DFT results

| compound | system | functional | remark | Bader charge of W (ground state) [e] | Bader charge of W (with the core hole, counting its charge) [e] |
|---|---|---|---|---|---|
| W(110) (clean surface) | surface W atom (bonded to 10 W, and to Cl and Ti of the adsorbate; 0.1 Å above the adsorbate-free surface's top heavy atom; one of 2 alike) beside the adsorbed product of the step TiCl2* → TiCl* + Cl* (earlier: TiCl4 dissociates at its bond to Cl, then the fragment gives Cl to the face), surface coverage 0.88 nm⁻² | r2SCAN on r2SCAN+rVV10 geometries | the product may have lower forms | 0.10 | -0.50 |